crystal	space group	case	functional	result
CsGe2Br5	P1	window: 150 450	HSE	dS/dΩ of the strongest Raman line within 150–450 cm⁻¹ (HSE06) 601.2 10⁻⁹ per cm and steradian; total Raman dS/dΩ (HSE06, non-LO modes, 150–450 cm⁻¹) 1374.2 10⁻⁹ per cm and steradian; integrated intensity of the strongest Raman peak between 150 and 450 cm⁻¹ relative to the whole spectrum (HSE06) 18 %
Pd₂TiO₆	C2/m	temperature: 300	r²SCAN	phonon thermal conductivity along the c axis at 300 K from r2SCAN Boltzmann transport calculations 10.74 W/(m·K)
TiAu₄	I4/m	-	r²SCAN	highest magnetic moment on any atom 0.57 Bohr magnetons; magnetization 0.00 T; unsigned degree of spin polarisation at E_F 0.00 %; magnetic energy difference ΔE = E_other − E_FM (lowest-energy other order) -13 meV per magnetic atom
ZrNb₃N₄	P-6m2	-	r²SCAN	magnetization M 0.00 μB per atom